diamond cubic silicon (#227), substitutional Se dopant complexed with a substitutional Pt dopant, charge +1, spin 1/2, about C1 symmetry, nucleus: Se with 3 Si at 2.43 Å and 1 Pt at 2.52 Å, part of the defect, 2.52 Å from the atom with the most spin / PBEsol on HSE06 geometries (remark: sensitive to the k-mesh) / net spin on the atom (in its Voronoi cell) 0.024 electrons
bare (110) face of In₀.₅Ga₀.₅As, surface In atom (bonded to 3 As, and to F of the adsorbate; 0.5 Å below the adsorbate-free surface's top heavy atom) beside reacted SF6 (split into F3S (with no bond to the surface), F (on In), F (on As) and F (on Ga)), coverage 0.69 per nm² / PBEsol ΔSCF on r2SCAN+rVV10 geometries (remark: its lab check passed, but had no case like this; the alloy is an ordered stand-in; its calibration, in a metal, may not carry over; other products may be lower) / core-level In 3d5/2 binding energy (from the vacuum level of the adsorbate-free surface, calibrated to one measured line) 449.20 eV
amorphous oxide with a metal composition of In:Ga:Zn = 1:4:1, In atom (bonded to 6 O; to 5 O without the defect; 3.54 Å from the defect) at interstitial H (charge -1; as H on metal; nearest metals In at 1.8 Å, In at 3.0 Å, Ga at 3.1 Å, Ga at 3.2 Å and Ga at 3.2 Å) / LAK on r2SCAN geometries (remark: such values missed their lab check, which had only other elements; a learned potential made the glass; usually not the lowest form at this charge; includes a lasting rearrangement of the glass) / quadrupole coupling C_Q of ¹¹⁵In -206 MHz
ZrB2 (P6/mmm), Sn on Zr's site, rich limits set by the pure elements or spontaneous vacancies, ignoring other compounds / RPBE on r2SCAN geometries (remark: not checked against measurements; may not be converged with the cell's size) / solution energy (Zr-rich, Sn from bulk Sn) 6.41 eV / solution energy (B-rich, Sn from bulk Sn) 3.42 eV
amorphous oxide with a metal composition of In:Ga:Zn = 1:1:2, Zn atom (bonded to 4 O; 3.51 Å from the defect) at an O vacancy (charge 0; the missing O was bonded to 2 Ga and 1 Zn; nearest metals Ga at 1.5 Å, Ga at 1.7 Å, Zn at 2.0 Å, Zn at 3.5 Å and Ga at 3.6 Å) / HSE06 on r2SCAN geometries (remark: such values missed their lab check; a learned potential made the glass) / quadrupole coupling C_Q of ⁶⁷Zn -12.7 MHz
O vacancy in the interfacial region between Al₂O₃ and the In-terminated InP(001) substrate, 5.8 Å into the amorphous Al2O3 from interface 1, the upper cation-terminated (001) face of InP against Al2O3, at a site bonded to 3 Al / r2SCAN (remark: one site in one model; one charge is only metastable; the same calculation in HSE06 missed its lab check) / transition level above valence band of InP (+1/0) 1.73 eV
MoSSe/MoSSe bilayer (AbA BcB, bottom layer S-Mo-Se, top layer Se-Mo-S, both read upward), at -2% biaxial strain, sites lettered from the bottom, anions in capitals / optB86b-vdW (remark: not checked against measurements; sensitive to the choice of valence shells) / interlayer spacing between the facing atomic planes 3.263 Å
polar orthorhombic HfO₂ (space group Pca2_1) with 3.12% of the cations replaced by Ca and 3.12% by Mo, stress-free, one quasi-random Hf30CaMoO64 cell, uniform polarization reversal through the tetragonal structure / r2SCAN (remark: the same calculation in r2SCAN+rVV10 missed its lab check; real films switch at far lower fields) / intrinsic coercive field from the path's steepest slope (forward) 15.1 MV/cm / intrinsic coercive field from the path's steepest slope (backward) 12.5 MV/cm
amorphous indium-gallium oxide (1:5 In:Ga), In atom (neighbours O at 2.06, 2.08, 2.15, 2.18 and 2.23 Å; nearest metal Ga at 3.06 Å; 2.29 Å from the defect) at an O vacancy (charge +2; the missing O was bonded to 1 In and 2 Ga; nearest metals Ga at 2.1 Å, In at 2.3 Å, Ga at 3.1 Å, Ga at 3.5 Å and In at 3.6 Å) / r2SCAN ΔSCF (remark: not checked against measurements; a learned potential made the glass; without the cell's charged background, about 0.2 eV higher per unit of positive charge) / core-level In 3d binding-energy shift (relative to its element's mean in the defect-free film) 0.64 eV
the reaction HCOOH* → CHOH* + O* on Rh(111) precovered with 3.0 PF3 per nm², 1.01 nm² cell / RPBE//rev-vdW-DF2 (remark: the barrier may be too high, as the path starts above the reactants' lowest state; the clean surface's value is doubtful) / energy of the transition state less that on the clean surface, both relative to the gas 0.06 eV
amorphous Al₂O₃ with 7.2×10¹⁴ F atoms/cm², ligand transfer F* + HI → I* + HF, which hands I to a top Al atom (originally bonded to 2 O and 2 F), 1.11 nm² cell / ωB97M-V//r2SCAN+rVV10 (remark: r2SCAN+rVV10 missed its lab check on barriers; a lower path may exist; one patch of a glass that a learned potential made; the barrier may be largely the molecule's release from another site; the surface is metastable, as it has a lower form) / activation barrier (from the adsorbed state) 1.03 eV / transition-state energy (relative to the separated reactants) 0.46 eV / reverse barrier (from the adsorbed products) 0.30 eV / overall barrier (largest rise from any state to a later one, desorption included) 1.03 eV
Co/Si-terminated CoSi₂(110) with adsorbed CH₂C(CH)N / rev-vdW-DF2 / net Bader charge on the adsorbate -2.45 e / work function change on adsorption (one adsorbate per 1.21 nm²) -0.42 eV / highest harmonic wavenumber of the adsorbate 2986 cm-1
amorphous indium-gallium oxide (2:1 In:Ga), O atom (bonded to 4 In; 2.22 Å from the defect) at an O vacancy (charge +2; the missing O was bonded to 2 In and 1 Ga; nearest metals Ga at 2.6 Å, In at 2.6 Å, In at 2.8 Å, In at 3.2 Å and In at 3.4 Å) / HSE06 on r2SCAN geometries (remark: such values missed their lab check; a learned potential made the glass; includes a lasting rearrangement of the glass) / quadrupole coupling C_Q of ¹⁷O 2.91 MHz
ZrCl₄ adsorbed on H-terminated 4H-SiC(000-1), with one H on each top C atom, coverage 1.02 per nm², intact / r2SCAN+rVV10 / shortest nonbonded distance from adsorbate Zr to surface H 3.18 Å / largest change in Zr-Cl bond length on adsorption 0.003 Å
Pd₂Si (palladium silicide) (#189), Cu diffusion by exchange with a vacancy, on Pd's site, paired with a vacancy of Pd / RPBE on r2SCAN geometries (remark: not checked against measurements) / solute-vacancy binding energy (positive if they attract) 0.03 eV
Si-site Ga near the a-SiO₂/a-InGaZnO₄ interface, 1.0 Å into the amorphous SiO2 from interface 2, at a site bonded to 4 O / HSE06 (remark: one site in one model; a metastable level; this method missed its lab check; includes rebonding) / vertical level above valence band of amorphous InGaZnO4 (charge 0 to -1) 2.47 eV / relaxation energy after the vertical transition (charge 0 to -1) 1.83 eV / mass-weighted displacement ΔQ between the charge states (0/-1) 8.8 amu^½ Å